First-principles data

formula & case & theory & remark & initial-state Si 2p XPS shift produced by the defect at a single atomic site 1.9 Å from its center [eV] & initial-state Si 2p XPS shift produced by the defect at a single atomic site 2.0 Å from its center [eV] & defect-induced ΔE$_{B}$(Si 2p) (initial state, averaged over 2 atoms 2.1 Å from the defect center) [eV] & defect-induced ΔE$_{B}$(Si 2p) (initial state, averaged over 2 atoms 3.5 Å from the defect center) [eV] & initial-state Si 2p XPS shift produced by the defect at a single atomic site 3.6 Å from its center [eV] & initial-state Si 2p XPS shift produced by the defect at a single atomic site 3.7 Å from its center [eV] \\
\hline
SiO2 on Si(001) under 1.5% biaxial compression & Si vacancy (charge 0; 7.7 Å into the Si from the interface; nearest its centre are Si at 1.9 Å, Si at 2.0 Å and Si at 2.1 Å) in a stack & PBEsol on HSE06 geometries & atoms' shifts narrowly missed their lab check; one small model of the interface & 0.65 & 0.48 & 0.37 & 0.30 & 0.27 & 0.27 \\